Computed values

According to RPA@r2SCAN, Ca$_{2}$LaC$_{2}$ (R$\bar{3}$m) has a formation energy of 0.34 eV per atom.

At the DFT (PBEsol) level, Rb$_{2}$CdI$_{3}$Cl (Immm) (remark: doubtful) shows a hole mass (harmonic mean over directions) of 1.291 m_e.

At the optB88-vdW level, Ti$_{2}$WIn (P4/mmm) shows a formation energy of -0.18 eV per atom.

At the DFT (r2SCAN) level, SrMg2Cu2 (Fmmm) shows a density of states within about 0.4 eV of the Fermi level of 0.500 states/eV per atom and a highest zone-centre vibration of the computed cell of 262.8 cm⁻¹.

According to DFT (r2SCAN), Al$_{4}$GeO$_{8}$ (C2/m) (-1% strain applied along the [100] axis) has a longest distance from Al to its first shell of neighbours of 1.981 Å and a mean transverse strain of 0.250 %.

At the DD-RSH-CAM level, bixbyite-type aluminium oxide shows a calculated band gap of 9.50 eV. Measurements on Al2O3 (hR10, R-3c) find a band gap of 8.7 eV (ceramic, >99% purity).

According to PET-OMat-S (machine-learned potential), HfPd$_{2}$Ag (I4/mmm) has a formation energy of -0.60 eV per atom.

According to SCAN, L12 TaCo$_{3}$ (+0.75% (001) biaxial strain) has a density of states within about 0.2 eV of the Fermi level of 0.642 states/eV per atom, a mean Fermi velocity of 3.093 10⁵ m/s, an energy relative to the unstrained cell of 1.861 meV/atom and a mean in-plane stress, positive in tension of 3.252 GPa.